WPt3 in P63/mmc, no. 194 was studied in DFT (r2SCAN), where its net magnetic moment μ equals 0.00 Bohr magnetons per atom.
Within DFT (r2SCAN), Au2In3 in P-3m1, no. 164 is found to have a net magnetic moment μ of 0.00 Bohr magnetons per atom.
ScHf3Os4 in Im-3m, no. 229 was studied in DFT (r2SCAN), where its net magnetic moment μ equals 0.00 Bohr magnetons per atom.
AgMg2AlS4 in Pmn21, no. 31 was studied in HSE06+D3, where its net magnetic moment μ equals 0.00 Bohr magnetons per atom.
Ba2Ta3Nb12O32 in R3, no. 146 was studied in DFT (r2SCAN) (remark: the magnetic order is undecided), where its net magnetic moment μ equals 0.02 Bohr magnetons per atom.
Within DFT (r2SCAN), Hf5BN4 in I4/m, no. 87 is found to have a net magnetic moment μ of 0.00 Bohr magnetons per atom.
alpha-dibismuth tritelluride was studied in r²SCAN+rVV10, where its net magnetic moment μ equals 0.00 Bohr magnetons per atom.
Y4Ni3Zn in Pmm2, no. 25 was studied in DFT (r2SCAN), where its net magnetic moment μ equals 0.00 Bohr magnetons per atom.
DyAlB4 in Pbam, no. 55 was studied in DFT (r2SCAN) (remark: 4f moments left out), where its net magnetic moment μ equals 0.00 Bohr magnetons per atom.
Within r²SCAN+U, Cu3PdO4 in Cmmm, no. 65 (remark: the magnetic order is undecided) is found to have a net magnetic moment μ of 0.00 Bohr magnetons per atom.
aluminium antimonide in Pa-3, no. 205 was studied in r²SCAN+rVV10, where its net magnetic moment μ equals 0.00 Bohr magnetons per atom.
Within r²SCAN+rVV10, CdAl2SiN4 in Pmn21 is found to have a net magnetic moment μ of 0.00 Bohr magnetons per atom.
Li2Zr3N4 in P63/mmc, no. 194 was studied in DFT (r2SCAN), where its net magnetic moment μ equals 0.00 Bohr magnetons per atom.
Within DFT (r2SCAN), B4AsP3 in I-42m, no. 121 is found to have a net magnetic moment μ of 0.00 Bohr magnetons per atom.
NaTiOF3 in Ama2, no. 40 was studied in r²SCANh, where its net magnetic moment μ equals 0.00 Bohr magnetons per atom.
Li6TaTe4I3 in R3, no. 146 was studied in DFT (r2SCAN), where its net magnetic moment μ equals 0.00 Bohr magnetons per atom.
Ca3LaBiTe3 in P4/mmm, no. 123 was studied in DFT (r2SCAN), where its net magnetic moment μ equals 0.00 Bohr magnetons per atom.
Within hybrid DFT (HSE06), Ta5Nb3O12 in P321 is found to have a net magnetic moment μ of 0.00 Bohr magnetons per atom.
Within DFT (r2SCAN), LaGaAlN3 in Cc, no. 9 is found to have a net magnetic moment μ of 0.00 Bohr magnetons per atom.
In2SeS in R3m, no. 160 was studied in DFT (r2SCAN), where its net magnetic moment μ equals 0.00 Bohr magnetons per atom.
Within hybrid DFT (HSE06), zirconium tungstate in C2/c, no. 15 is found to have a net magnetic moment μ of 0.00 Bohr magnetons per atom.
Within DFT-PBEsol, AlSiCN in P3m1 is found to have a net magnetic moment μ of 0.00 Bohr magnetons per atom.
RuBe3 in Pnma, no. 62 was studied in DFT (r2SCAN), where its net magnetic moment μ equals 0.00 Bohr magnetons per atom.
Within DFT (r2SCAN), TlCuTiS3 in Cmcm is found to have a net magnetic moment μ of 0.00 Bohr magnetons per atom.